First-principles data

According to r²SCAN, B5GeSi(31-1) (C2) (remark: may be polar) has a surface energy of 2.28 J m⁻².

At the r²SCAN level, lead zirconate(101) (Pnma) shows a surface energy of 0.84 J m⁻².

According to r²SCAN+rVV10, thallium tungstate(101) (Fddd) has a surface energy of 0.22 J m⁻².

At the r²SCAN level, the (111) surface of Ta3V3C (Fd-3m) shows a surface energy of 2.71 J m⁻².

At the r²SCAN level, tricadmium silicate(11-20) (R3m) (remark: perhaps lowered by a distortion) shows a surface energy of 0.93 J m⁻².

According to r²SCAN, the (110) face of cerium hafnium oxide CeHf2O6 (Pbcn) has a surface energy of 1.27 J m⁻².

According to r²SCAN, As2OY3(111) (P4/nmm) has a surface energy of 0.90 J m⁻².

At the r²SCAN+D3 level, the (001) surface of Nb2Sb3S4 (P21/m) shows a surface energy of 0.27 J m⁻².

At the r²SCAN level, intermetallic Ta2FeOsAl2(101) (Cmcm) shows a surface energy of 2.37 J m⁻².

At the r²SCAN level, intermetallic Ni13OsZn6Ga4(010) (P1) (no spin) shows a surface energy of 1.82 J m⁻².

According to r²SCAN, the (0001) face of tantalum sulfide Ta2S3 (P63/mmc) has a surface energy of 0.04 J m⁻².

At the r²SCAN level, the (112) surface of NiBe3 (I4/mmm) (no spin) shows a surface energy of 2.29 J m⁻².

At the PBEsol level, B10Hf7N2(10-13) (P-6m2) shows a surface energy of 3.45 J m⁻².

According to r²SCAN+rVV10, the (10-1) surface of LiCaYMgS4 (P2/m) has a surface energy of 0.63 J m⁻².

At the r²SCAN level, intermetallic NiCu2Be2(100) (P4/mbm) (no spin) shows a surface energy of 2.14 J m⁻².

According to r²SCAN+rVV10, the (001) face of magnesium cadmium beryllium sulfide MgCd2BeS4 (I-4) has a surface energy of 0.91 J m⁻².

According to r²SCAN, the (0001) face of scandium nitride Sc2N (R-3m) has a surface energy of 1.48 J m⁻².

At the r²SCAN level, CrO25Si11(111) (P2) (no spin) (remark: may be polar) shows a surface energy of 1.58 J m⁻².

At the PBEsol level, the (01-13) face of actinium oxide Ac3O4 (P-3m1) shows a surface energy of 0.59 J m⁻².

According to r²SCAN, the (001) face of aluminum niobium telluride AlNbTe (P4/nmm) has a surface energy of 0.27 J m⁻².

At the r²SCAN level, intermetallic Fe8Ga(12-32) (R-3) shows a surface energy of 2.38 J m⁻².

At the r²SCAN+rVV10 level, the (10-11) face of yttrium gallium telluride YGa3Te6 (P-31c) shows a surface energy of 0.41 J m⁻².

According to r²SCAN, the (001) surface of ScAg3Hg2 (C2/m) has a surface energy of 0.86 J m⁻².

According to r²SCAN+rVV10, the (110) surface of L12 Cu3Ag (Pm-3m) has a surface energy of 1.77 J m⁻².

At the r²SCAN level, the (10-11) surface of V4AlC3 MAX phase (P63/mmc) shows a surface energy of 2.39 J m⁻².

At the PBEsol level, the (111) face of barium iridium tantalum oxide Ba2IrTaO6 (Fm-3m) shows a surface energy of 1.47 J m⁻².

At the r²SCAN level, the (001) face of scandium niobium nitride ScNbN (P4/nmm) shows a surface energy of 1.65 J m⁻².

According to r²SCAN, the (111) face of strontium tungsten oxide Sr3W2O9 (C2/c) has a surface energy of 0.73 J m⁻².

At the r²SCAN+rVV10 level, the (10-10) surface of K6PdI4 (R-3c) shows a surface energy of 0.21 J m⁻².

According to r²SCAN, the (001) surface of Sc8V7O28(NO4) (I-42m) has a surface energy of 1.65 J m⁻².

At the r²SCAN+D4 level, the (100) surface of BiHgO2Cl (P21/m) shows a surface energy of 0.32 J m⁻².

At the r²SCAN level, the (110) surface of Bi4Si3O12 (I-43d) shows a surface energy of 0.85 J m⁻².